Computed values

We ran DD-r2SCAN on a defect pair of substitutional nitrogen on the oxygen site and substitutional germanium on the aluminum site (N_O–Ge_Al) in sapphire (aluminum(III) oxide) (in its lowest form at each charge) (remark: not checked against measurements) and found that its relaxation volume ΔV_rel of the 0 charge state is 3.1 Å3, its dE_f/dε for biaxial strain in the (001) plane, tension positive, q = 0 is -95 meV/%, its dE_f/dε for uniaxial stress ∥ [100] (ε > 0 in tension, q = 0, min. over orientations) is -42 meV/% and its dE_f/dε for uniaxial stress ∥ [100] (ε > 0 in tension, q = 0, max. over orientations) is -23 meV/%.

We ran DFT-HSE06 on C on O's site next to Sr on Hf's site in monoclinic HfO2 (space group P21/c) (in its lowest form at each charge) (remark: the pair may not be bound; not checked against measurements) and found that its relaxation volume in charge state -3 with the Fermi level at the valence band maximum is 21.5 Å3 and its relaxation volume for q = -3, EF at the CBM is 21.4 Å3.